DFT results

With r2SCAN, we obtain for Ga3Ni4Mg [R-3m] (at 2 GPa) an average DOS within approximately ±0.2 eV of the Fermi level of 0.422 states/eV per atom.
With WC, we obtain for RhFeReGe [F-43m] an average DOS within approximately ±0.2 eV of the Fermi level of 1.056 states/eV per atom, a mean magnitude of the group velocity on the Fermi surface of 2.642 10⁵ m/s, a spin polarization near the Fermi level of 7.78 % and a max. atomic spin moment m_s of 1.905 Bohr magnetons.
Calculations on MoReTe4 [P-6m2] (at 6 GPa) with LDA (VWN) yield an average DOS within approximately ±0.2 eV of the Fermi level of 0.618 states/eV per atom.
With r2SCAN+D3(BJ), we obtain for In4SSe3Te2 [R3m] (on the lattice of Sb4SSe3Te2) an average DOS within approximately ±0.2 eV of the Fermi level of 0.149 states/eV per atom.
With SOGGA, we obtain for Bi2Au4Ca [R-3m] an average DOS within approximately ±0.2 eV of the Fermi level of 0.360 states/eV per atom.
With MS2, we obtain for Ni3Mg2Si [R-3m] (uniaxial strain ∥ [0001]: -1%) an average DOS within approximately ±0.2 eV of the Fermi level of 0.370 states/eV per atom.
Calculations on Cr2GdGe2 [I4/mmm] (keeping the NpCr2Ge2 lattice) with PBEsol+U yield an average DOS within approximately ±0.2 eV of the Fermi level of 0.488 states/eV per atom, a spin polarization near the Fermi level of -11.51 % and a max. atomic spin moment m_s of 6.915 Bohr magnetons.
Calculations on MgRh4CoGa2 [P4/mmm] with LDA yield an average DOS within approximately ±0.2 eV of the Fermi level of 0.806 states/eV per atom, a spin polarization near the Fermi level of -53.60 % and a max. atomic spin moment m_s of 1.923 Bohr magnetons.
Calculations on Bi2InAu2 [P6_3/mmc] (at 6 GPa) with PBEsol yield an average DOS within approximately ±0.2 eV of the Fermi level of 0.324 states/eV per atom.
Calculations on Au4Nb3 [I4/mmm] with SG4 yield an average DOS within approximately ±0.2 eV of the Fermi level of 0.748 states/eV per atom.
With SG4, we obtain for CuAg7 [Fm-3m] an average DOS within approximately ±0.2 eV of the Fermi level of 0.287 states/eV per atom, a shear modulus (VRH average) of 42.67 GPa, a VRH Young's modulus of 114.5 GPa, an elastic stiffness c11 of 151.0 GPa, an elastic stiffness c12 of 105.5 GPa and an elastic stiffness c44 of 64.91 GPa.
With WC, we obtain for Pd2PtCo [I-4m2] an average DOS within approximately ±0.2 eV of the Fermi level of 1.155 states/eV per atom, a mean magnitude of the group velocity on the Fermi surface of 3.068 10⁵ m/s, a spin polarization near the Fermi level of -45.18 % and a max. atomic spin moment m_s of 2.028 Bohr magnetons.
Calculations on Sn8PtCo [C222] with N12 yield an average DOS within approximately ±0.2 eV of the Fermi level of 0.510 states/eV per atom.
With HSE06, we obtain for ZnCu2Pt2 [R-3m] an average DOS within approximately ±0.2 eV of the Fermi level of 0.303 states/eV per atom.
Calculations on Cr2B3 [Cmcm] with r2SCAN+rVV10 yield an average DOS within approximately ±0.2 eV of the Fermi level of 0.571 states/eV per atom.
Calculations on PtTaNbTe6 [Cm] (-3% biaxial strain in the (001) plane) with HSE06 yield an average DOS within approximately ±0.2 eV of the Fermi level of 0.162 states/eV per atom.
With r2SCAN, we obtain for SnCoMg [P4/nmm] an average DOS within approximately ±0.2 eV of the Fermi level of 0.489 states/eV per atom, a spin polarization near the Fermi level of 11.90 % and a max. atomic spin moment m_s of 0.773 Bohr magnetons.
Calculations on NiBa4 [Fdd2] with r2SCAN yield an average DOS within approximately ±0.2 eV of the Fermi level of 0.826 states/eV per atom.
Calculations on A15 V3Ge (+3% [110] uniaxial strain, lateral dimensions fixed) with PBEsol yield an average DOS within approximately ±0.2 eV of the Fermi level of 1.473 states/eV per atom, an E(ε) − E(0) of 8.829 meV/atom and an applied uniaxial stress (σ > 0 for tension) of 7.686 GPa.
Calculations on FeCu3S4 [I-42m] with PBEsol yield an average DOS within approximately ±0.2 eV of the Fermi level of 0.563 states/eV per atom, a spin polarization near the Fermi level of 26.41 %, a shear modulus (VRH average) of 20.59 GPa, a VRH Young's modulus of 57.35 GPa, an elastic stiffness c11 of 108.5 GPa and an elastic stiffness c12 of 83.61 GPa.
With MS1, we obtain for CuCdGe2As4 [I-4] (remark: doubtful: the average over energy may be far from the value at the Fermi level itself, and can even change the other way) an average DOS within approximately ±0.2 eV of the Fermi level of 0.460 states/eV per atom.
With HSEsol, we obtain for PdCoB2 [Pmc2_1] (keeping the CoNiB2 lattice) an average DOS within approximately ±0.2 eV of the Fermi level of 0.343 states/eV per atom.
With LAK, we obtain for Rh4CuAl3 [R-3m] an average DOS within approximately ±0.2 eV of the Fermi level of 0.340 states/eV per atom.
With r2SCAN, we obtain for ordered Zr2In0.5Ga0.5 [C2/m] (remark: doubtful: the average over energy may be far from the value at the Fermi level itself, and can even change the other way) an average DOS within approximately ±0.2 eV of the Fermi level of 0.634 states/eV per atom.